Simulation summary

r2SCAN+rVV10 gives neodymium bromide (NdBr3) (Cmcm) an isochoric specific heat capacity (298 K) of 0.253 J g⁻¹ K⁻¹. r2SCAN+rVV10 gives CsPaOS2 (P21/m) an isochoric specific heat capacity (298 K) of 0.254 J g⁻¹ K⁻¹. r2SCAN gives NbSbO5 (C2/c) an isochoric specific heat capacity (298 K) of 0.433 J g⁻¹ K⁻¹. r2SCAN+U predicts that RbFe3(SeO4)2(OH)6 (R-3m) has an isochoric specific heat capacity (298 K) of 0.650 J g⁻¹ K⁻¹. r2SCAN predicts that ZrAuIn (F-43m) has an isochoric specific heat capacity (298 K) of 0.178 J g⁻¹ K⁻¹. r2SCAN gives Cu2MnGeTe2S2 (C2) an isochoric specific heat capacity (298 K) of 0.326 J g⁻¹ K⁻¹. r2SCAN gives lithium gadolinium borate (Li6Gd(BO3)3) (P2_1/c) an isochoric specific heat capacity (298 K) of 0.825 J g⁻¹ K⁻¹. r2SCAN+U gives PbMn(SO4)2 (P4_32_12) an isochoric specific heat capacity (298 K) of 0.443 J g⁻¹ K⁻¹. r2SCAN+rVV10 gives potassium metathiosilicate (K2SiS3) (C2/m) an isochoric specific heat capacity (298 K) of 0.657 J g⁻¹ K⁻¹. r2SCAN gives Na2[B(OH)4]Cl (P4/nmm) an isochoric specific heat capacity (298 K) of 1.09 J g⁻¹ K⁻¹. r2SCAN predicts that MgAlCrS4 (Imma) has an isochoric specific heat capacity (298 K) of 0.652 J g⁻¹ K⁻¹. r2SCAN gives high-pressure clinoenstatite (MgSiO3) (C2/c) an isochoric specific heat capacity (298 K) of 0.795 J g⁻¹ K⁻¹.